Rh₂AsBi in P2₁/c, (100) surface, 7.6-Å-thick slab
functional: r2SCAN+SOC
surface formation energy: 0.6 J/m²

Ba₂PdGe in R3m, (11-20) surface, 9.0-Å-thick slab
functional: PET-MAD-S 1.6 (machine-learned potential)
surface formation energy: 0.5 J/m²

Pt₄Ni in I4/m, (110) surface, 4.3-Å-thick slab
functional: DFT (LDA)
remark: doubtful: it includes the strain energy of another functional's geometry
surface formation energy: 3.0 J/m²

double perovskite La₂NiRuO₆, (010) surface, 11.3-Å-thick slab
functional: MACE-MPA-0 (machine-learned potential)
surface formation energy: 1.1 J/m²

BiF₃ (bismuth(III) fluoride) in P-3c1, (0001) surface, 3.6-Å-thick slab
functional: r2SCAN+SOC
surface formation energy: 0.4 J/m²

CaLa₂Ni₂ in Cmmm, (100) surface, 8.3-Å-thick slab
functional: DFT-PBEsol
surface formation energy: 0.8 J/m²

InGaAsSb in P4mm, (110) surface, 10.8-Å-thick slab
functional: TM
remark: doubtful: it includes the strain energy of another functional's geometry
surface formation energy: 0.3 J/m²

PtAl3 in Pnma, (100) surface, 3.4 Å film
functional: hybrid DFT (HSE06)
remark: doubtful: it includes the strain energy of another functional's geometry
surface formation energy: 1.2 J/m²